MnZnSb2O7 (C2) | PBE | enthalpy of formation: -1.31 eV/atom
Cs2PdAgF6 (Fm-3m, cubic) | rev-vdW-DF2 | DOS within ~0.2 eV of E_F: 0.394 states/eV per atom
SnSi3O8 (P3m1, trigonal), fixed GeSi3O8 cell | PBE | electron effective mass: 0.94 mₑ
Pb3ZrSn2O9 (P4mm, tetragonal) | PBE | electron effective mass: 0.35 mₑ
VSiC2 (P3m1, trigonal), fixed MoSiC2 cell | PBEsol | net magnetic moment μ: 0.06 μ_B/atom
zinc-blende ZnTe | CHGNet 0.3.0 (machine-learned potential) | longitudinal wave speed c_L in a polycrystal: 3.604 km s⁻¹ | v_t (polycrystal): 1.090 km s⁻¹ | Θ_D (elastic): 119.4 K; vs experiment: longitudinal speed of sound = 3.8 km/s (298 K), Debye temperature = 223 K (zincblende, from elastic constants, low-temperature limit)
cubic GaAs, -3% axial strain in the [001] direction | PBE | strain energy per atom: 4.893 meV per atom | uniaxial tensile stress (negative in compression): -2.103 GPa
ZrO2 (P42/nmc), -1% biaxial strain in the (001) plane | PBEsol | static ε_r: 40.8; vs experiment: unstrained ZrO2 (tetragonal, P42/nmc): static permittivity = 26 (ceramic, 298 K, at 100 kHz)